Calculated properties

Q: What does HSE06 give for a Hf–Ti defect pair (HfAl–TiAl) in wurtzite aluminium nitride (#186) (charge -1, spin 3/2, about C1 symmetry, nucleus: Al with 4 N at 1.82 to 1.91 Å, 3.12 Å from the atom with the most spin) (remark: the ground state is unsure; the isotropic part lacks core polarization)?
A: The isotropic hyperfine parameter a for ²⁷Al is 12.1 MHz and the axial part b of the aluminum-27 hyperfine interaction (A∥ = A<sub>iso</sub> + 2b) is 0.72 MHz.